Calculated properties

[MACE-MPA-0 (machine-learned potential)] MgAu3 (I4/mmm): formation enthalpy = -0.40 eV atom⁻¹
[PET-OMat-S (machine-learned potential)] CsNaMg2Bi2 (P4mm): formation enthalpy = -0.41 eV atom⁻¹
[HSE] Li2AlRhO4 (P2/m): formation enthalpy = -2.12 eV atom⁻¹
[PET-OMAD-S+D3(BJ) (machine-learned potential)] BiSb3Se6 (Cm): formation enthalpy = -0.27 eV atom⁻¹
[r²SCAN] Mg3Hf2ZrPd6 (Immm): formation enthalpy = -0.71 eV atom⁻¹
[r²SCAN] Hg4SSe2Te (I-42m): formation enthalpy = -0.23 eV atom⁻¹
[SCAN+rVV10] In2Te2BrI (Cm): formation enthalpy = -0.63 eV atom⁻¹
[HSE] LaCdGa2Al (I-4m2): formation enthalpy = -0.52 eV atom⁻¹
[BLYP] PdNi2Zn (P4/mmm): formation enthalpy = -0.15 eV atom⁻¹
[HSE] ZrVSn (I4/mmm): formation enthalpy = -0.38 eV atom⁻¹
[r²SCAN] LiSnP (R-3m): formation enthalpy = -0.41 eV atom⁻¹
[rVV10] TiNbSe4 (P2/m): formation enthalpy = -0.92 eV atom⁻¹